Calculated properties

the gas-phase reaction Al(C2H5)2(CH3O) → AlH(C2H5)(CH3O) + C2H4
functional: r2SCAN-D4//PBE0-D3(BJ)
remark: the same calculation in ωB97M-V missed its lab check
ΔH$_{rxn}$ at 298 K: 126.5 kJ/mol

interstitial C near the SiO$_{2}$/4H-SiC interfaces on both polar faces, a-SiO$_{2}$/4H-SiC(000$\bar{1}$) C-face, interface 2, 0.9 Å into the a-SiO$_{2}$, q = +1: 2 O + 1 Si neighbours, q = -2: 2 O + 2 Si neighbours
functional: HSE06
remark: one site in one model; one charge is only metastable; includes a wider rearrangement of the stack; the defect moves or rebonds away from this site; not converged with the cell's size; its depth differs with its charge; this method missed its lab check; includes rebonding
vertical (-2 → -1) level relative to the valence band maximum of 4H-SiC: 1.55 eV
Franck-Condon shift in the final state of the -2 → -1 charge transition: 2.37 eV
mass-weighted structural difference between the equilibrium geometries in charge states -1 and -2: 12.6 amu^½ Å